Computed values

We ran PBEsol on HSE06 geometries on a H–Zr defect pair (H_{i}–Zr_{Al}) in sapphire (aluminum(III) oxide) (charge -1, spin 1/2, about C1 symmetry, nucleus: Zr with 1 H at 1.77 Å and 6 O at 2.07 to 2.22 Å, part of the defect and with the most spin) and found that its site spin magnetisation (Voronoi-cell integration) is 0.610 electrons.
We ran PBE0-D3(BJ)//ωB97X-D3(BJ) on the gas-phase dissociative ionization e⁻ + Cu(nacnac)(PF3) → Cu(PF3)⁺ + nacnac + 2 e⁻ (nacnac: N,N'-dimethyl-2,4-pentanediiminato) (remark: not checked against measurements) and found that its thermochemical threshold Eth(0 K) is 10.89 eV.
When substitutional zinc (Zn_Hf) near the interface in an amorphous HfO2-on-InGa3Zn2O8 stack, both layers amorphous (located 1.3 Å from interface 2 within amorphous HfO2, 6 O nearest neighbours, EF at VBM(a-InGa3Zn2O8), μ referenced to hcp Zn, hcp Hf) is calculated with hybrid DFT (HSE06) (remark: one site in one model; a broken-symmetry spin state; a hybrid's energy for a metal is a doubtful reference; not checked against measurements), the formation energy (q = +1) is 9.21 eV.
We ran ωB97M-V//ωB97X-D3(BJ) on the homogeneous gas reaction in which BBr(CH2CH3)2 and Zn(C2H5)2 swap ligands to yield B(CH2CH3)3 and Zn(C2H5)Br and found that its Eckart tunnelling factor κ at 100 °C for the highest TS is 1, its Eckart tunnelling factor κ at 200 °C for the highest TS is 1, its Eckart tunnelling factor κ at 300 °C for the highest TS is 1 and its Eckart tunnelling factor κ at 400 °C for the highest TS is 1.
We ran transition-state theory with Eckart tunneling on ωB97M-V//ωB97X-D3(BJ) on the abstraction Sn(CH3)4(g) + NH2(g) → Sn(CH2)(CH3)3(g) + NH3(g) and found that its log10 of the high-pressure-limit rate constant (cm³ molecule⁻¹ s⁻¹) at 100 °C is -16.6, its log10 of the high-pressure-limit rate constant (cm³ molecule⁻¹ s⁻¹) at 200 °C is -15.9, its log10 of the high-pressure-limit rate constant (cm³ molecule⁻¹ s⁻¹) at 300 °C is -15.3 and its log10 of the high-pressure-limit rate constant (cm³ molecule⁻¹ s⁻¹) at 400 °C is -14.9.
We ran DFT (r2SCAN) on an O vacancy with added 2 H near the interface of amorphous HfO2 on amorphous SiO2 (2.7 Å into the amorphous HfO2 from interface 1) (remark: one site in one model; includes a wider rearrangement of the stack; a lower structure may be missing; not checked against measurements) and found that its reaction energy of passivation with H2 as the atomic reservoir, EF at midgap of amorphous HfO2 (negative if exothermic) is -0.30 eV.
We ran r²SCAN+rVV10//rev-vdW-DF2 on the reaction Al(iPr-amd)(CH3)* → Al(iPr-amd)* + CH3* on Al/Cu-terminated θ-CuAl2(101) (iPr-amd: N,N'-diisopropylacetamidinate) (remark: the same calculation in rev-vdW-DF2 missed its lab check) and found that its ETS − EIS, with the adsorbed reactant as initial state is 0.56 eV.
When a vacancy–S defect pair (V_{As}–S_{As}) in CuAu-I ordered In0.5Ga0.5As [P-4m2] (In and Ga in alternate (001) planes (the real alloy is mostly random), charge 0, C1 symmetry, local vibrational mode: the only one) is calculated with HSE06 at r²SCAN's lattice (remark: may lie within the host's longitudinal optical band), the harmonic mode frequency ω (64-site supercell, Brillouin zone sampled at one point) is 278 cm-1.
When t-phase (P42/nmc) ZrO2 containing 12.5 at.% Al on a cation basis and compensating V_O on 3.12% of the O sites, with Al successively filling adjacent cation planes parallel to (001) of the polar phase (relaxed lattice, Zr28Al4O62 simulation cell) is calculated with r²SCAN+rVV10, the cell volume normalized per cation site is 33.04 Å3.
When (001)-oriented polar orthorhombic Hf0.5Zr0.5O2 (space group Pca2_1) between short-circuited titanium-terminated TiN(111) electrodes (8 cation planes thick, ordered alloy, rock-salt TiN strained to fit the film, single domain, polarization counted from cubic fluorite, with Al in place of all the outermost cations and 1/2 O removed for each outermost cation at its top interface) is calculated with PBEsol with a finer k-mesh on r²SCAN+rVV10 geometries (remark: not checked against measurements; an interface reacted), the ΔE (Pup state minus P_down state) is -0.47 J m-2.
When an O vacancy in amorphous In-Si-Zn oxide (In:Si:Zn = 3:1:2) is calculated with DFT (r2SCAN) (remark: a learned potential made the glass; not checked against measurements), the σ(Em,min) over sites, single vacancy hop, q = +2 is 0.37 eV.
We ran DFT-PBEsol on the band of the umbrella of CH3 bonded to C (mixed with the wag of CH2 bonded to C and O; 3 modes per cell) at the reacting site after the step O-H* + Hf(OEt)4 → O-Hf(OEt)3* + EtOH on Q³ α-cristobalite SiO2(101) surface (4.9 SiOH nm⁻²) (computational cell 1.6 nm² in area) (remark: not checked against measurements; the product may have lower forms) and found that its out-of-plane IR intensity per cell is 1.4 km/mol.
We ran ωB97M-V/SMD//B3LYP-D4 on the third transition state of the wet etch of Si by aqueous OH⁻, for cleavage of the Si-Si bond of the cluster SiH2(SiH3)-SiH3 (1 further explicit water, etchant at 1 mol/L, associative path; at this point: H transfer) and found that its IAO charge on the central Si atom is 0.85 e and its IAO charge on the leaving Si is -0.03 e.
When the reaction O-H* + HfCp(NMe2)3 → O-Hf(C5H5)(NMe2)2* + HNMe2 (first ligand exchange) on hydroxylated hexagonal La2O3(0001), with 10.0 OH per nm² (simulation box cross-sectional area: 1.20 nm2) is calculated with HSE06-D3(BJ)//r²SCAN+rVV10, the E_LUMO − E_vac of the slab after reaction, with any gaseous byproduct removed is -0.86 eV.
When F_O in low-density a-InGaZnO4 (5.24 g/cm³) (at an O position whose bonds measured 1.80 and 1.87 Å to Ga and 1.95 Å to Zn before the defect was introduced) is calculated with DD-PBE0 (remark: a learned potential made the glass; not checked against measurements; one site in one model; may include the glass's own relaxation), the Fermi level, counted upwards from the conduction band minimum, at which the ion takes two electrons and parts into a neutral O vacancy and a distant ion (charge +1) is -0.14 eV.
When a surface Hf atom (bonded to 6 O, and to N of the adsorbate; 0.9 Å below the adsorbate-free surface's top heavy atom; one of 2 alike) beside intact adsorbed Sn(NMe2)4 on bare (-111) surface of monoclinic HfO2 (areal coverage of 0.76 per square nanometer) is calculated with PBEsol ΔSCF on r²SCAN+rVV10 geometries (remark: its lab check passed, but had no case like this; less sure for a transition metal in a compound), the XPS chemical shift of Hf 4f7/2 from the substrate component is -0.23 eV.
When Ti on Ga's site next to a vacancy of Ga in beta-Ga2O3 [C2/m] (charge +1, spin 1/2, on the Ga site with 4 O at a mean 1.84 Å and the Ga site with 4 O at a mean 1.84 Å, about C2 symmetry, nucleus: Ga with 6 O at 1.92 to 2.10 Å, 1.99 Å from the atom with the most spin, mean of 4 alike) is calculated with hybrid DFT (HSE06) (remark: the ground state is unsure; may be spin-contaminated), the nuclear quadrupole coupling constant (NQCC) of gallium-69 is 12.1 MHz, the EFG asymmetry parameter η is 0.30, the site spin magnetisation (Voronoi-cell integration) is -0.006 electrons, the integrated s spin density inside the atomic PAW sphere is -0.005 electrons, the atomic p spin population ρp (PAW sphere) is -0.008 electrons and the atomic d spin population ρd (PAW sphere) is 0.001 electrons.
We ran binary-encounter-Bethe (BEB) theory on G0W0 levels//ωB97X-D3(BJ) on gaseous IrO2F2 (name: difluorodioxoiridium) (remark: not checked against measurements) and found that its peak electron-impact total ionization cross section (TICS) is 10.0 Å² and its electron energy at the ionization cross section maximum is 104 eV.
When B in an interstitial position (B_{i}) in cubic gallium monoarsenide (defect charge -1, conc. 1E20 cm-3, temp. 300 K, relaxation-time approx., w/o free-carrier scattering) is calculated with HSE06 (partly with r²SCAN force constants) + T-matrix and Boltzmann transport (remark: the same calculation in r2SCAN missed its lab check on dopants that give free carriers; the defect's scattering is probably a little low; from a small supercell, whose images affect the defect strongly), the frequency below which phonons carry 50% of the heat is 1.1 THz and the phonon mean free path at 50% cumulative thermal conductivity is 220 nm.
When a Cd-for-Ga substitution (Cd_{Ga}) in zinc-blende gallium monophosphide [F-43m] is calculated with DD-RSH-CAM (remark: this method missed its lab check), the highest thermodynamically stable charge state is 0.00 e and the lowest value of q among the stable charge states is -1 e.
When an ordered monolayer of the thiol C6H5F9S (R-SH → RS* + ½ H2, R = 1H,1H,2H,2H-perfluorohexyl) on clean RuAl(110) surface is calculated with r²SCAN+rVV10 on rev-vdW-DF2 geometries (remark: this kind of calculation missed its lab check; r2SCAN+rVV10's magnetism here may be an artefact), the most stable coverage by energy per molecule (among 2.28, 2.66 and 3.19) is 3.19 molecules/nm².
We ran HSE06 ΔSCF on r²SCAN+rVV10 geometries on a surface Y atom (bonded to 5 O, and to O of the adsorbate; 1.3 Å below the adsorbate-free surface's top heavy atom) beside the adsorbed product of the step OH* + CF3COOH → O2CCF3* + H2O on surface-hydroxylated bixbyite-structured Y2O3(111) bearing 3.1 bridge-bonded OH per nm² (areal coverage of 0.52 per square nanometer) (remark: its lab check passed, but had no case like this; the product may have lower forms; less sure for a transition metal in a compound) and found that its XPS chemical shift of Y 3d5/2 from the substrate component is 0.21 eV.
When an ordered substitutional alloy with Y occupying 1/16 of the W sites in W (wolfram) [Im-3m] (charge-neutral W15Y cell with Pm-3m symmetry, uniaxial tensile loading along [100], all other stress components relaxed to zero) is calculated with DFT-PBEsol (remark: not checked against measurements; earlier instabilities weren't tested), the ideal tensile strength (first maximum of the true stress) is 26.5 GPa, the nominal tensile strain at the stress maximum is 15 % and the Δσ_ideal/σ_ideal(pure host) is -11.3 %.
We ran r²SCAN on HSE06 geometries on a C–Be defect pair (C_{N}–Be_{B}) in c-boron nitride (charge -1, spin 1/2, about C3v symmetry, nucleus: N with 4 B at 1.55 to 1.59 Å, 2.45 Å from the atom with the most spin, mean of 3 alike) (remark: in a test radical the isotropic part was over 25% off the all-electron value) and found that its a_iso(¹⁴N) is 12.4 MHz and its axial part b of the ¹⁴N hyperfine interaction (A∥ = a_iso + 2b) is 2.96 MHz.